Calculated properties

According to WC, TaNiSi in #216 (+2% biaxial strain parallel to (001), zero out-of-plane strain) has an electronic DOS in a window of about ±0.2 eV centered on the Fermi energy of 0.775 states/eV per atom and an average v_F of 3.663 10⁵ m/s.

At the DFT (r2SCAN) level, Ca3EuSn8 in #164 shows a V/N of 30.7 Å³/atom.

At the MACE-MPA-0 (machine-learned potential) level, CaMg2N2O8 in #147 (remark: without LO-TO splitting) shows a highest optical phonon frequency at Γ of 977 cm-1.

According to DFT (PBEsol), HfTi2SnC4 in #156 has a lowest zone-center optical phonon frequency (negative if imaginary) of 72.62 cm-1.